DFT results

LAK on r²SCAN geometries predicts that an O atom (bonded to 1 In, 1 Ga and 1 Zn; 3.78 Å from the defect) at interstitial H (charge +1; as a hydroxyl; nearest metals Ga at 2.4 Å, Zn at 2.5 Å, In at 2.7 Å, Ga at 2.8 Å and In at 3.1 Å) in amorphous InGaZnO4 (remark: such values missed their lab check; a learned potential made the glass) has a quadrupole coupling C_Q of ¹⁷O of -5.34 MHz.